{"compound": "Σ33 (118)[1-10] symmetric tilt grain boundary in bcc W", "method": "DFT (r2SCAN)", "shortest W–W interatomic distance [angstrom]": 2.62}